Calculated properties

Y2Re3Ru in P63/mmc, hexagonal
functional: r2SCAN
density: 12.64 g/cm³
energy above competing phases: 3 meV/atom
cohesive energy: 6.45 eV/atom
states at Fermi level: 1.03 per eV per atom